Computed values

Crystal; System; Theory; Remark; Rhodium–hydrogen bond length [Å]; Shortest Rh-Rh bond distance [Å]; Longest Rh-Rh bond distance [Å]
pristine rhodium (111) substrate; "surface Rh atom (bonded to H and 9 Rh; level with the adsorbate-free surface's top heavy atom; one of 3 alike) beside reacted HBr (split into Br (on Rh) and H (on Rh)), coverage 1.01 per nm²"; r2SCAN+rVV10; other products may be lower; 1.84; 2.63; 2.73